Simulation summary

PCl3/RuAl(110), clean surface, coverage 1.00 per nm², reacted: split into P (on Al and Ru) and 3 × Cl (on Al and Ru), 3 P-Cl bonds opened
functional: vdW-DF2
remark: the same calculation in r2SCAN+rVV10 missed its lab check; other products may be lower
reactive adsorption energy from the gas (negative if exothermic): -4.47 eV

XeF2 on a clean silicon (100) surface, p(2×2) reconstruction with asymmetric (buckled) dimers, coverage 0.85 per nm², reacted: split into Xe (unbound) and 2 × F (on Si), 2 Xe-F bonds opened
functional: HSE06-D3//r2SCAN+rVV10
remark: the same calculation in r2SCAN+rVV10 missed its lab check
reactive adsorption energy from the gas (negative if exothermic): -8.51 eV

HCHO adsorbed on Ru(0001), with a full layer of H in fcc hollows, coverage 0.99 per nm², reacted: CH3O (with H from the surface, on Ru)
functional: rev-vdW-DF2
remark: not checked against measurements; other products may be lower
reactive adsorption energy from the gas (negative if exothermic): -1.10 eV

H2S on bare beta-Ga2O3(010), coverage 0.73 per nm², reacted: split into SH (on Ga) and H (on O), 1 S-H bond opened
functional: HSE06-D3//r2SCAN+rVV10
remark: not checked against measurements; the surface is metastable, as it has a lower form; other products may be lower
reactive adsorption energy from the gas (negative if exothermic): -2.82 eV

Ir(111) with adsorbed BH3 and no other surface species or termination layer, coverage 0.98 per nm², reacted: split into BH (on Ir) and 2 × H (on Ir), 2 B-H bonds opened
functional: rev-vdW-DF2
remark: the same calculation in r2SCAN+rVV10 missed its lab check; counts from the monomer, though the vapour can be largely dimers; other products may be lower
reactive adsorption energy from the gas (negative if exothermic): -3.04 eV

Cl2 on a clean germanium (100) surface, p(2×2) reconstruction with asymmetric (buckled) dimers, coverage 0.78 per nm², reacted: split into 2 × Cl (on Ge), 1 Cl-Cl bond opened
functional: ωB97M-V//r2SCAN+rVV10
remark: the same calculation in r2SCAN+rVV10 missed its lab check
reactive adsorption energy from the gas (negative if exothermic): -4.60 eV

Hf(OtBu)4 adsorbed on hydroxylated anatase TiO2(001), with 4.7 terminal OH per nm², coverage 0.39 per nm², reacted: HfC16H37O4 (with H from the surface, on O)
functional: HSE06-D3//r2SCAN+rVV10
remark: not checked against measurements; the real surface's reconstruction is left out; other products may be lower
reactive adsorption energy from the gas (negative if exothermic): -1.81 eV

GaAs(110) with one OH on each top Ga and one H on each top As, with adsorbed HCl, coverage 0.74 per nm², reacted: split into Cl (on Ga) and OH2 (with OH from the surface, unbound), 1 Cl-H bond opened
functional: ωB97M-V//r2SCAN+rVV10
remark: not checked against measurements; the surface is metastable, as it has a lower form
reactive adsorption energy from the gas (negative if exothermic): -1.36 eV

Hf(NMe2)4 adsorbed on GaN(0001), with OH on three in four of the top Ga atoms and H2O on the rest, coverage 0.95 per nm², reacted: split into HfC6H19N3 (with H from the surface, on O) and C2H7N (with H from the surface, unbound), 1 Hf-N bond opened
functional: r2SCAN+rVV10
remark: not checked against measurements; the slab has an unscreened polarization field; the surface is metastable, as it has a lower form; other products may be lower
reactive adsorption energy from the gas (negative if exothermic): -3.49 eV

SiCl4 adsorbed on AlN(0001), with NH2 on three in four of the top Al atoms and NH3 on the rest, coverage 1.00 per nm², reacted: split into SiNH2Cl3 (with NH2 from the surface, unbound) and Cl (on Al), 1 Si-Cl bond opened
functional: ωB97M-V//r2SCAN+rVV10
remark: not checked against measurements; the slab has an unscreened polarization field; other products may be lower
reactive adsorption energy from the gas (negative if exothermic): -1.48 eV

H2Se adsorbed on hydroxylated monoclinic ZrO2(-111), with 4.5 bridging OH per nm², coverage 0.75 per nm², reacted: split into SeH (on Zr) and H (on O), 1 Se-H bond opened
functional: RPBE-D3//r2SCAN+rVV10
remark: not checked against measurements; other products may be lower
reactive adsorption energy from the gas (negative if exothermic): -1.18 eV

InMe3 adsorbed on amorphous Al2O3 with 7.2 OH per nm², coverage 0.90 per nm², reacted: split into InC2H6 (on O) and CH3 (on Al), 1 In-C bond opened
functional: r2SCAN+rVV10
remark: not checked against measurements; one small patch, and a learned potential made the glass; the surface is metastable, as it has a lower form; other products may be lower
reactive adsorption energy from the gas (negative if exothermic): -1.37 eV

SiH3Cl/TiN(100), clean surface, coverage 0.86 per nm², reacted: split into SiH3 (on N and Ti) and Cl (on Ti), 1 Si-Cl bond opened
functional: RPBE
remark: the same calculation in r2SCAN+rVV10 missed its lab check; other products may be lower
reactive adsorption energy from the gas (negative if exothermic): -0.46 eV

O3 adsorbed on bare CoSi2(111), ending in a Si-Co-Si trilayer, coverage 0.91 per nm², reacted: split into 2 × O (on Si) and O (on Co and Si), 2 O-O bonds opened
functional: vdW-DF2
remark: not checked against measurements; other products may be lower
reactive adsorption energy from the gas (negative if exothermic): -11.07 eV

MeSO3H adsorbed on hydroxylated monoclinic HfO2(-111), with 2.3 terminal OH and 2.3 bridging OH per nm², coverage 0.76 per nm², reacted: split into CH3SO3 (on Hf) and H (on O), 1 O-H bond opened
functional: r2SCAN+rVV10
remark: not checked against measurements; other products may be lower
reactive adsorption energy from the gas (negative if exothermic): -2.64 eV

tBuOH adsorbed on Si0.5Ge0.5(100)-(2×1), with one H on each dimer atom, coverage 0.82 per nm², reacted: split into C4H9O (on Si) and H (on Ge), 1 O-H bond opened
functional: HSE06-D3//r2SCAN+rVV10
remark: not checked against measurements; one random arrangement of the alloy; other products may be lower
reactive adsorption energy from the gas (negative if exothermic): -0.90 eV

H2S adsorbed on bare β-Mo2N(001), coverage 0.69 per nm², reacted: split into S (on Mo) and 2 × H (on Mo), 2 S-H bonds opened
functional: vdW-DF2
remark: the same calculation in r2SCAN+rVV10 missed its lab check; the surface is metastable, as it has a lower form; other products may be lower
reactive adsorption energy from the gas (negative if exothermic): -2.66 eV

HBr on the fluorinated (111) surface of bixbyite Y2O3 carrying 3.1 bridging F atoms per nm², coverage 0.52 per nm², reacted: split into Br (on Y) and H (on O), 1 Br-H bond opened
functional: rev-vdW-DF2//r2SCAN+rVV10
remark: not checked against measurements; other products may be lower
reactive adsorption energy from the gas (negative if exothermic): -2.57 eV

SiF4 on bare NiSi(010), Miller indices referred to the Pnma cell with b as the short axis, coverage 0.89 per nm², reacted: split into SiF3 (on Si) and F (on Si), 1 Si-F bond opened
functional: vdW-DF2
remark: not checked against measurements; the thin slab distorts; the surface is metastable, as it has a lower form; other products may be lower
reactive adsorption energy from the gas (negative if exothermic): -0.86 eV

ZrCp(NMe2)3 adsorbed on dried amorphous SiO2, with strained, exposed Si and 1.4 free OH per nm², coverage 0.69 per nm², reacted: split into ZrC9H17N2 (on O) and C2H6N (on Si), 1 Zr-N bond opened
functional: HSE06-D3//r2SCAN+rVV10
remark: the same calculation in r2SCAN+rVV10 missed its lab check; one small patch, and a learned potential made the glass; the surface is metastable, as it has a lower form; other products may be lower
reactive adsorption energy from the gas (negative if exothermic): -4.15 eV

H2O adsorbed on β-Si3N4(0001) with 6.0 Cl and 6.0 NH per nm², coverage 0.67 per nm², reacted: split into OH (on Si) and HCl (with Cl from the surface, unbound), 1 O-H bond opened
functional: RPBE-D3//r2SCAN+rVV10
remark: not checked against measurements; other products may be lower
reactive adsorption energy from the gas (negative if exothermic): -0.39 eV

H2O adsorbed on bare Nb(110), coverage 0.81 per nm², reacted: split into OH (on Nb) and H (on Nb), 1 O-H bond opened
functional: vdW-DF2
remark: the same calculation in r2SCAN+rVV10 missed its lab check; other products may be lower
reactive adsorption energy from the gas (negative if exothermic): -2.78 eV

trisilylamine adsorbed on W(110), with half a layer of O in threefold hollows (2×1), coverage 0.88 per nm², reacted: split into Si3NH7 (on O and W) and 2 × H (on W), 2 Si-H bonds opened
functional: r2SCAN+rVV10
remark: not checked against measurements; other products may be lower
reactive adsorption energy from the gas (negative if exothermic): -2.89 eV

HBr on an a-InGaZnO4 surface with an OH density of 6.9 nm⁻², coverage 0.86 per nm², reacted: split into Br (on Ga) and H (on O), 1 Br-H bond opened
functional: ωB97M-V//r2SCAN+rVV10
remark: not checked against measurements; one small patch, and a learned potential made the glass; the surface is metastable, as it has a lower form; other products may be lower
reactive adsorption energy from the gas (negative if exothermic): -2.09 eV

O3 adsorbed on bare Al(111), coverage 0.91 per nm², reacted: split into 3 × O (on Al), 2 O-O bonds opened
functional: rev-vdW-DF2
remark: the same calculation in r2SCAN+rVV10 missed its lab check; other products may be lower
reactive adsorption energy from the gas (negative if exothermic): -15.48 eV

MeSO3H adsorbed on bare Mo(110), coverage 0.89 per nm², reacted: split into CH3SO (on Mo), O (on Mo) and OH (on Mo), 2 S-O bonds opened
functional: rev-vdW-DF2
remark: the same calculation in r2SCAN+rVV10 missed its lab check; other products may be lower
reactive adsorption energy from the gas (negative if exothermic): -6.34 eV

ZrCl4(ads) on surface-fluorinated wurtzite-structure ZnO(10-10) with 11.9 F per 100 Å², coverage 0.75 per nm², reacted: split into ZrF2Cl3 (with F2 from the surface, on O and Zn) and Cl (on Zn), 1 Zr-Cl bond opened
functional: RPBE-D3//r2SCAN+rVV10
remark: not checked against measurements; the surface is metastable, as it has a lower form; other products may be lower
reactive adsorption energy from the gas (negative if exothermic): -1.47 eV

MeCHO adsorbed on bare α-MoO3(010), coverage 0.77 per nm², reacted: 1 of its C on 1 O, rearranged, and in the adsorbate 1 C-H bond opened and 1 O-H bond formed
functional: HSE06-D3//r2SCAN+rVV10
remark: other products may be lower
reactive adsorption energy from the gas (negative if exothermic): -1.36 eV

In(CH3)3 on bare Pd(111), coverage 0.95 per nm², reacted: split into InCH3 (on Pd) and 2 × CH3 (on Pd), 2 In-C bonds opened
functional: rev-vdW-DF2
remark: the same calculation in r2SCAN+rVV10 missed its lab check
reactive adsorption energy from the gas (negative if exothermic): -3.12 eV

atomic H adsorbed on 4H-SiC(0001), with one H on each top Si atom, coverage 1.02 per nm², reacted: H2 (with H from the surface, unbound)
functional: HSE06-D3//r2SCAN+rVV10
remark: not checked against measurements; other products may be lower
reactive adsorption energy from the gas (negative if exothermic): -0.61 eV